Calculated properties

crystal, space group, theory, remark, "energy of mixing ΔE_mix (reference states: AgAlSe2 and CuAlSe2, both in space group I-42d) [meV per atom]"
CuAgAl2Se4, "I-4, No. 82", SCAN, doubtful: it includes the strain energy of another functional's geometry, 10.71